atomic O adsorbed on GaN(0001), with H on three in four of the top Ga atoms, coverage 0.95 per nm², reacted: OH (with H from the surface, on Ga) by ωB97M-V//r2SCAN+rVV10 (remark: not checked against measurements; the slab has an unscreened polarization field; other products may be lower) => reactive chemisorption energy, gas-phase reference (negative = exothermic) -5.73 eV
the reaction CH2CH(CH2)O* → CH2CHCH2* + O* on Mo(111) by RPBE//rev-vdW-DF2 => E<sub>a</sub> from the adsorbed reactant 0.36 eV
bare Ru(0001) surface, reaction Hf(OtBu)4 → C16H35HfO4* + H* (by C-H scission; Hf(OtBu)4 = tetrakis(tert-butoxo)hafnium) at a full inhibitor layer of bis(dimethylamino)dimethylsilane (bound by SiMe2(NMe2)2 → SiC6H17N2* + ½ H2; 1.9 per nm²), less one molecule per cell,, 1.57 nm² cell, gas at 10 Pa by transition-state theory on r2SCAN+rVV10 (remark: not checked against measurements; with estimated vibrations) => activation energy of the reaction from the adsorbed state, from the local Arrhenius slope at 250 °C 0.52 eV, log10 of the first-order pre-exponential factor for reaction of the adsorbed species in s⁻¹ at 250 °C 11.4, log10 of the first-order rate constant for reaction of the adsorbed species, in s⁻¹, at 250 °C 6.3, log k<sub>b</sub> (base 10, backward reaction, s⁻¹) at 250 °C 5.1, log10 of the reactive sticking coefficient at 250 °C -1.8
gaseous LaCl2(OMe) by PBE0-D3(BJ) => dipole moment 4.60 D, E<sub>HOMO</sub> -8.16 eV, calculated energy difference between the LUMO and the HOMO 6.14 eV, ZPVE 111.5 kJ mol⁻¹, standard entropy S° at 298 K 408 J/(mol K), harmonic vibrational frequency of the most intense IR band 1157 cm-1
diamond cubic Si in #227, N at an interstitial site, net spin 1 μB at charge 0 and 0 μB at charge -1, in a metastable form at charge -1 by DD-r2SCAN => charge-state transition level (0/1−) referenced to the VBM 1.06 eV, charge-state transition level (0/1−) under the CBM 0.09 eV
wurtzite-structure Al<sub>0.67</sub>Sc<sub>0.33</sub>N with 12.5% cation-site occupancy by hafnium and 4.17% charge-compensating metal-site vacancies, stress-free, one quasi-random Al24Sc16Hf6N48 cell by GGA-PBEsol (remark: not checked against measurements) => unit-cell parameter a 3.404 angstrom, unit-cell parameter c 4.709 angstrom
O-site vacancy in amorphous quaternary In–Ga–Zn–O, In:Ga:Zn = 1:4:1, 174-atom sample no. 3 by HSE06 (relaxed in HSE06) (remark: a learned potential made the glass; not checked against measurements) => migration energy for long-range transport measured from the global-minimum site, charge state +2 1.45 eV
dication [Ru(C<sub>6</sub>H<sub>5</sub>O)(H<sub>2</sub>O)<sub>5</sub>]²⁺ in water, octahedral, doublet, ligand bound by 1 phenolic O; ligand, in any protonation state: phenolate by ωB97M-V/SMD//B3LYP-D4 with no outer waters => IAO charge on Ru 1.36 e, intrinsic atomic orbital charge on the phenolate ligand -0.45 e, mean IAO charge of the aqua ligands 0.22 e, intrinsic atomic orbital (IAO) charge of the most positive hydrogen 0.452 e, integrated spin density on Ru 0.84
perovskite (SrHfO<sub>3</sub>)_8 cell with Hf occupying 1 of the Sr positions and 1 more left vacant, lowest arrangement found, stress-free, space group Pmm2, pseudocubic axes a ≤ b ≤ c by GGA-PBEsol (remark: not checked against measurements) => cell parameter a 4.007 angstrom, b 4.044 angstrom, c-axis length 4.069 angstrom, volume per formula unit 65.94 Å3, mean bridging-anion bond angle between neighbouring octahedra 152.9 deg
β-Si3N4 in P63/m, Ir on Si's site by DD-RSH-CAM (remark: a charge may not be stable; the carriers may be the host's own) => highest stable charge q 2 e
BN in F-43m, Al on B's site, neutral, 1e20 defects/cm³ by HSE06 (partly with r2SCAN force constants) + T-matrix and Boltzmann transport (remark: the same calculation in r2SCAN missed its lab check) => lattice thermal conductivity κ<sub>L</sub> at 200 K 943 W/m-K, lattice thermal conductivity κ<sub>L</sub> at 400 K 378 W/m-K, lattice thermal conductivity κ<sub>L</sub> at 600 K 301 W/m-K
amorphous indium gallium zinc oxide with an atomic ratio of In:Ga:Zn = 1:3:6, Zn atom (bonded to 4 O; 3.51 Å from the defect) at an O vacancy (charge +2; the missing O was bonded to 2 Ga and 1 Zn; nearest metals Ga at 1.8 Å, Zn at 2.0 Å, Ga at 2.7 Å, Zn at 3.0 Å and Zn at 3.5 Å) by r2SCAN meta-GGA (remark: not checked against measurements; a learned potential made the glass; includes a lasting rearrangement of the glass; without the cell's charged background, about 0.2 eV higher per unit of positive charge; with the core hole its sign may differ) => initial-state Zn 1s core-level binding energy shift relative to the Zn average in the defect-free film 0.25 eV, change in the atom's initial-state Zn 1s binding energy on introducing the defect 0.07 eV
amorphous oxide of In and Ga in the atomic ratio 3:1, O atom (bonded to 2 In and 1 Ga; 2.67 Å from the defect) at an O vacancy holding one H (charge -1; as H on metal; the missing O was bonded to 2 In and 2 Ga; nearest metals Ga at 2.0 Å, In at 2.2 Å, In at 2.4 Å, Ga at 2.5 Å and Ga at 3.3 Å) by r2SCAN meta-GGA (remark: such values missed their lab check; a learned potential made the glass; it may ionize in a larger cell; metals trap two of the electrons, and in HSE06 such forms are almost never as stable as charge +1; includes a lasting rearrangement of the glass) => C_Q(¹⁷O) 4.44 MHz, EFG asymmetry parameter η 0.10
SiH<sub>2</sub>SiH<sub>2</sub> on Si-terminated C54-TiSi<sub>2</sub>(111) by r2SCAN+rVV10//rev-vdW-DF2 (remark: the same calculation in rev-vdW-DF2 missed its lab check) => reaction energy of formation from gaseous SiH<sub>4</sub> and gaseous H<sub>2</sub> -0.49 eV
amorphous In-Ga-Zn oxide (In:Ga:Zn = 2:1:2), Zn atom (bonded to 3 O and 1 H; to 4 O without the defect; 1.72 Å from the defect) at an O vacancy holding one H (charge +1; as H on metal; the missing O was bonded to 1 In, 1 Ga and 1 Zn; nearest metals Ga at 1.6 Å, Zn at 2.0 Å, In at 2.4 Å, Zn at 3.5 Å and Zn at 3.7 Å) by r2SCAN meta-GGA (remark: such values missed their lab check; a learned potential made the glass) => zinc-67 quadrupolar coupling C_Q -22.0 MHz, EFG asymmetry parameter η 0.72
gaseous HfMe(OMe)⁺, doublet, cation of: methoxo(methyl)hafnium by ωB97X-D3(BJ) => Hf–C distance (center to ligand) 2.141 angstrom, distance between Hf and O 1.825 angstrom, C–Hf–O angle 104 deg
rhombohedral TiBaO<sub>3</sub>, As at the O position, with the pure elements as reservoirs by r2SCAN with HSE06 band edges (remark: not checked against measurements) => E<sub>form</sub> (E<sub>F</sub> at midgap) 6.77 eV, defect charge state q (E<sub>F</sub> at midgap) 3 e
a-InGaZnO<sub>4</sub>, O atom (neighbours Zn at 1.89 Å (which has 4 O), Zn at 1.91 Å (4 O), In at 2.11 Å (6 O)), defect-free, quenched sample 4, 1 eV broadening, energy scale calibrated to ZnO's measured peak by LAK with a full core hole on r2SCAN geometries (remark: not checked against measurements; a learned potential made the glass) => O K-edge XANES peak height (absolute cross section, peak 1 of 3) 0.95 Mb, σ<sub>peak</sub> (O K-edge, 2nd of 3 peaks) 0.97 Mb, maximum cross-section of the 3rd of 3 peaks in the O K-edge absorption spectrum 0.31 Mb
zinc-blende GaAs, Ge at the Ga position, charge +1, no free-carrier scattering, 1e20 defects/cm³ by PBEsol (partly with r2SCAN force constants) + T-matrix and Boltzmann transport (remark: the same calculation in r2SCAN missed its lab check on dopants that give free carriers; the defect's scattering is probably a little low) => mean defect scattering rate of 0.5 THz phonons 0.0013 ns⁻¹, mean defect scattering rate of 1 THz phonons 0.023 ns⁻¹, mean defect scattering rate of 1.5 THz phonons 0.39 ns⁻¹, mean defect scattering rate of 2 THz phonons 5.4 ns⁻¹, mean defect scattering rate of 3 THz phonons 10 ns⁻¹, mean defect scattering rate of 4 THz phonons 0.98 ns⁻¹
gaseous BHFCl, name: chlorofluoroborane by ωB97M-V//ωB97X-D3(BJ) => change in cation energy upon geometry optimization from the neutral structure -0.34 eV
Si<sub>2</sub>N<sub>2</sub>O (amorphous), one N2 molecule, at one cell's lowest site, centred 2.38 Å from the nearest atom of the undisturbed glass, closest contact N to O 2.51 Å, at rest by r2SCAN+rVV10 (remark: a learned potential made the glass; for the intact gas, which may also react with the glass) => QTAIM charge of the molecule -0.07 e, molecular bond length 1.114 angstrom, displacement of the most displaced atom of the amorphous host 0.19 angstrom, energy cost of deforming the glass 0.22 eV
monoclinic HfO<sub>2</sub> in #14, Cr at the Hf position, net spin 2 μB at charge 0 and 3 μB at charge -1 by HSE06 hybrid DFT (remark: such energies were too low in their lab check) => classical (Franck-Condon) emission energy for radiative electron capture at charge 0 2.97 eV, E<sub>opt</sub> (vertical), electron photoionization to the conduction band from charge -1 5.27 eV
NiSi in Pnma, free-standing 0.5 nm thick (010) film, 3 atomic layers by r2SCAN meta-GGA (remark: this method missed its lab check on elements' work functions) => WF 4.69 eV
slab model of the tetragonal HfO<sub>2</sub> (101) surface (P42/nmc, free-standing, 6 cation layers), indexed on a 3.6 × 3.6 × 5.2 Å cell, bare, doped with 2 Sc for Hf and 1 O vacancy per 45 Å² cell, dopants in the outermost cation layer by r2SCAN+rVV10 (remark: not checked against measurements; includes the doped film's leaving its phase) => mean effective coordination number (ECoN) of Sc 5.5, mean Sc–ligand bond length 2.149 angstrom, mean Sc Bader charge 2.12 e, d<sub>min</sub>(Sc–Sc) 3.49 angstrom, shortest Sc–V_O distance 2.35 angstrom, mean change of the bond vectors well away from the dopants 0.49 angstrom